Simulation summary

## AsI<sub>3</sub> [R-3], at 2 GPa
r2SCAN results
direction-averaged hole mass m<sub>h</sub> (harmonic mean): 0.776 mₑ

## Be<sub>2</sub>GaN<sub>2</sub>Cl [P-6m2]
PBE results
remark: doubtful
direction-averaged hole mass m<sub>h</sub> (harmonic mean): 0.774 mₑ

## Cu<sub>2</sub>GaAlO<sub>4</sub> [P-3m1]
LDA+U results
remark: doubtful
direction-averaged hole mass m<sub>h</sub> (harmonic mean): 2.829 mₑ

## HfZrCl<sub>4</sub>F<sub>4</sub> [P2]
GLLB-SC results
remark: doubtful
direction-averaged hole mass m<sub>h</sub> (harmonic mean): 2.251 mₑ

## BaAl<sub>2</sub>TiO<sub>6</sub> [P4/mmm]
r2SCAN results
direction-averaged hole mass m<sub>h</sub> (harmonic mean): 1.726 mₑ

## Ga2AlBN4 [Cm]
rev-vdW-DF2 results
direction-averaged hole mass m<sub>h</sub> (harmonic mean): 0.628 mₑ

## Ga<sub>5</sub>P<sub>2</sub>As<sub>3</sub> [I-4m2], +1% uniaxial strain along [100], other dimensions held
vdW-DF-C09 results
direction-averaged hole mass m<sub>h</sub> (harmonic mean): 0.094 mₑ

## Ga<sub>2</sub>PAs [P3m1], on the lattice of Al2PAs
PBE results
direction-averaged hole mass m<sub>h</sub> (harmonic mean): 0.142 mₑ

## lonsdaleite (C), -1% biaxial strain in the (0001) plane
PBE results
direction-averaged hole mass m<sub>h</sub> (harmonic mean): 0.458 mₑ
strain energy: 5.102 meV atom⁻¹
mean in-plane stress σ<sub>∥</sub> (positive = tensile): -13.43 GPa
experiment: C (diamond, Fd-3m): hole mass = 1.1 m_e (single crystal, 1e+16 carriers per cm³, 300 K, type IIb, p-type, optical)

## BaHfSi3O9 [No. 188]
r2SCAN results
remark: doubtful
direction-averaged hole mass m<sub>h</sub> (harmonic mean): 2.925 mₑ

## zircon-type ZrSiO<sub>4</sub>, -0.75% uniaxial strain along [001]
WC results
remark: doubtful: the differences between the cells may be largely numerical noise or rounding
direction-averaged hole mass m<sub>h</sub> (harmonic mean): 2.181 mₑ

## Al2PAs [Cc]
PBE+D3(BJ) results
direction-averaged hole mass m<sub>h</sub> (harmonic mean): 0.293 mₑ
energy relative to the Cm ordering: 0.000 meV atom⁻¹

## In<sub>3</sub>Al<sub>4</sub>P<sub>5</sub>As<sub>2</sub> [Cm], +1.2% shear strain between [001] and [010]
PBE results
direction-averaged hole mass m<sub>h</sub> (harmonic mean): 0.258 mₑ
strain energy: 0.488 meV atom⁻¹
shear stress σ<sub>s</sub>: 0.549 GPa

## CsSbP<sub>2</sub>O<sub>8</sub> [P-3], -0.8% uniaxial strain along [0001]
optB88-vdW results
direction-averaged hole mass m<sub>h</sub> (harmonic mean): 2.458 mₑ
strain energy: 0.058 meV atom⁻¹
uniaxial stress (tension positive): -0.074 GPa

## Ga<sub>2</sub>AlN<sub>3</sub> [Imm2], +2% uniaxial strain along [010], other dimensions held
PBEsol results
direction-averaged hole mass m<sub>h</sub> (harmonic mean): 0.474 mₑ
strain energy: 4.985 meV atom⁻¹
uniaxial stress (tension positive): 7.107 GPa

## Ta<sub>2</sub>O<sub>5</sub> [Pmm2], -1% biaxial strain in the (001) plane
PBE results
direction-averaged hole mass m<sub>h</sub> (harmonic mean): 1.924 mₑ
strain energy: 3.065 meV atom⁻¹
mean in-plane stress σ<sub>∥</sub> (positive = tensile): -3.593 GPa

## YSc<sub>2</sub>InN<sub>4</sub> [R-3m]
PBEsol results
direction-averaged hole mass m<sub>h</sub> (harmonic mean): 0.405 mₑ

## Zr3Ge3N8 [R3]
PBE results
direction-averaged hole mass m<sub>h</sub> (harmonic mean): 1.407 mₑ

## LaLuO<sub>3</sub> [P3m1]
AM05 results
remark: doubtful
direction-averaged hole mass m<sub>h</sub> (harmonic mean): 2.226 mₑ

## Pb<sub>2</sub>SnHfO<sub>6</sub> [R3m], -3% uniaxial strain along [11-20]
PBE results
remark: doubtful
direction-averaged hole mass m<sub>h</sub> (harmonic mean): 0.949 mₑ

## Sc<sub>3</sub>InN<sub>4</sub> [Cmmm], +1% uniaxial strain along [001]
LDA results
direction-averaged hole mass m<sub>h</sub> (harmonic mean): 0.398 mₑ

## Na<sub>4</sub>TiSiF<sub>12</sub> [R-3m]
LDA results
remark: doubtful
direction-averaged hole mass m<sub>h</sub> (harmonic mean): 3.339 mₑ

## GaBP<sub>2</sub> [P3m1]
PBE results
direction-averaged hole mass m<sub>h</sub> (harmonic mean): 0.325 mₑ

## LiInSi2O6 [Pmm2]
PBE results
remark: doubtful
direction-averaged hole mass m<sub>h</sub> (harmonic mean): 1.495 mₑ

## InGa<sub>2</sub>Al<sub>3</sub>N<sub>6</sub> [P3m1], -1% uniaxial strain along [0001]
PBEsol results
direction-averaged hole mass m<sub>h</sub> (harmonic mean): 0.761 mₑ
strain energy: 1.176 meV atom⁻¹
uniaxial stress (tension positive): -3.118 GPa

## Te<sub>2</sub>V<sub>2</sub>O<sub>9</sub> [Fdd2], -1.5% biaxial strain in the (001) plane
PBEsol results
remark: doubtful
direction-averaged hole mass m<sub>h</sub> (harmonic mean): 2.698 mₑ

## MgPb<sub>4</sub>SSe<sub>4</sub> [I4mm], +0.8% biaxial strain in the (110) plane
PBE results
direction-averaged hole mass m<sub>h</sub> (harmonic mean): 0.264 mₑ
strain energy: 1.142 meV atom⁻¹
mean in-plane stress σ<sub>∥</sub> (positive = tensile): 0.820 GPa

## SiO<sub>2</sub> [Pccn], +1% biaxial strain in the (100) plane
optB88-vdW results
remark: doubtful
direction-averaged hole mass m<sub>h</sub> (harmonic mean): 2.268 mₑ

## CdHgBr<sub>4</sub> [P-4m2]
PW91 results
direction-averaged hole mass m<sub>h</sub> (harmonic mean): 0.758 mₑ

## Sn<sub>3</sub>PtS<sub>7</sub>Se [R3m], +0.5% uniaxial strain along [0001]
PBE results
direction-averaged hole mass m<sub>h</sub> (harmonic mean): 0.864 mₑ

## SnSi<sub>2</sub> [Imm2]
PBE results
remark: doubtful: the gap is so narrow that the bands may be inverted
direction-averaged hole mass m<sub>h</sub> (harmonic mean): 0.124 mₑ

## LaTlSSe [R3m]
PBE results
direction-averaged hole mass m<sub>h</sub> (harmonic mean): 0.412 mₑ